Task: estimate the MACE-MPA-0 (machine-learned potential) result for zinc blende mercury selenide (uniaxial strain ∥ [111]: -0.5%).
Answer: strain energy E<sub>s</sub> 0.129 meV per atom and σ<sub>uniaxial</sub> (tensile > 0) -0.264 GPa

Task: estimate the r2SCAN+D3(BJ) result for PtS<sub>2</sub>Cl<sub>2</sub> in C2/m, #12 (+2.4% axial strain along [010] at fixed cross-section).
Answer: strain energy E<sub>s</sub> 4.964 meV per atom and σ<sub>uniaxial</sub> (tensile > 0) 3.132 GPa

Task: estimate the OFR2 result for Na<sub>2</sub>Bi<sub>2</sub>O<sub>2</sub>SSe in P4mm, #99 (uniaxial strain ∥ [001]: +0.75%).
Answer: strain energy E<sub>s</sub> 0.098 meV per atom and σ<sub>uniaxial</sub> (tensile > 0) 0.562 GPa

Q: What does vdW-DF2 give for CdSnZn<sub>2</sub>Te<sub>4</sub> in I-4, #82 (uniaxial strain ∥ [001]: +0.75%)?
A: The strain energy E<sub>s</sub> is 0.225 meV per atom and the σ<sub>uniaxial</sub> (tensile > 0) is 0.114 GPa.